Simulation summary

Formula	Space group	System	Method	Calculated lowest direct band-gap energy E_dir [eV]
PN2F5	P1	at 1.5 GPa	HSE06+D3(BJ)	10.27